Calculated properties

Within HSE, Ga3BP4 (I-42m, No. 121) (at p = 3 GPa) is found to have a calculated energy band gap of 1.86 eV.
Mg4Pt2Ag (R-3m, No. 166) (-2.4% (0001) biaxial strain, out-of-plane dimension fixed) was studied in MN12-L, where its electronic DOS in a window of about ±0.2 eV centered on the Fermi energy equals 0.352 states/eV per atom.
Within vdW-DF2, MnPdPtNi (Pmmm, No. 47) is found to have a calculated energy band gap of 0.00 eV.
C2H6N10S2 (P-1, No. 2) ((001) plane strained biaxially by +0.5%) was studied in PBE0-1/3, where its calculated energy band gap equals 4.79 eV.
Within GW (G0W0@r2SCAN), dolomite CaMgC2O6 (ε_[11-20] = -0.8%, uniaxial) is found to have a calculated direct gap Eg,dir of 9.367 eV.
Ti4GaC3 (P63/mmc) was studied in GFN1-xTB (tight binding), where its volume per atom equals 11.3 Å3/atom.
Within LDA, CoTeCl (C2/m, No. 12) is found to have a volume per atom of 20.0 Å3/atom.
Within LDA, Fe3CuPtNi7 (Pmmm) is found to have a total magnetic moment per atom of 1.09 μB per atom.